Ga4TeSeS2 [P3m1], +2% uniaxial strain along [1-100]
functional: PET-OMAD-S+D3(BJ) (machine-learned potential)
energy relative to the unstrained cell: 2.307 meV/atom
uniaxial stress, positive in tension: 1.634 GPa

NbW₂CN₂ [P-6m2], -2.4% (0001) biaxial strain, out-of-plane dimension fixed
functional: DFT-PBEsol
density of states within about 0.2 eV of the Fermi level: 0.275 states/eV per atom
energy relative to the unstrained cell: 36.26 meV/atom
mean in-plane stress, positive in tension: -24.55 GPa

ordered Sn₀.₅Si₀.₅O₂ [Cmmm]
functional: DFT-PBEsol
remark: without LO-TO splitting
highest zone-center phonon frequency: 826 cm⁻¹

FeCl₂, two-dimensional crystal
functional: DFT-PBEsol
density of states within about 0.2 eV of the Fermi level: 0.840 states/eV per atom
spin polarisation near the Fermi level: -100 %
largest spin moment on one atom: 3.538 μB

ordered Hf₀.₅Zr₀.₅O₂ [P-4m2], -0.75% (001) biaxial strain
functional: PET-OMat-S (machine-learned potential)
volume: 11 Å³ per atom

HfNbN₂ [P-6m2], at the lattice parameters of HfZrN₂
functional: SCAN
density of states within about 0.2 eV of the Fermi level: 0.466 states/eV per atom

FeSi-type OsSi [P213], +1% biaxial strain in the (111) plane
functional: DFT-r2SCAN
energy relative to the unstrained cell: 4.115 meV/atom
mean in-plane stress, positive in tension: 4.823 GPa

Lu2Si3O9 [P63/mcm]
functional: DFT (LDA)
remark: doubtful
hole mass (harmonic mean over directions): 3.229 m_e